Calculated properties

At the r²SCAN+SOC level, CsRbPdHgI$_{6}$ (space group I-4m2) (remark: doubtful: it includes the strain energy of another functional's geometry) shows an energy of mixing from Cs2PdHgI6 and Rb2PdHgI6 in the I4/mmm structure of 0.045 meV/atom.